DFT results

Formula  Case  Theory  Remark  Result
cubic GaAs  interstitial F atom (F_i), charge -1  r2SCAN  -  F–Ga distance to the 4 nearest Ga neighbors 2.31 Å; force constant k of the F–Ga stretch (4 nearest Ga atoms) -0.9 eV/Å²; F–As distance to the 6 nearest As neighbors 2.91 Å; force constant k of the F–As stretch (6 nearest As atoms) 1.8 eV/Å²
an O vacancy near the interface of amorphous SiO2 on amorphous InGaZnO4 (model 2)  2.9 Å into the amorphous SiO2 from interface 1, at a site bonded to 2 Si  HSE06  one site in one model; a metastable level; the defect moves or rebonds away from this site; includes a wider rearrangement of the stack; the carrier is trapped on other atoms nearby; not converged with the cell's size; this method missed its lab check; includes rebonding  unrelaxed trap level (+1 → 0, initial-state geometry) above the valence band top of amorphous InGaZnO4 2.98 eV; unrelaxed trap level (0 → +1, initial-state geometry) above the valence band top of amorphous InGaZnO4 0.72 eV; mass-weighted structural difference between the equilibrium geometries in charge states +1 and 0 5.8 amu^½ Å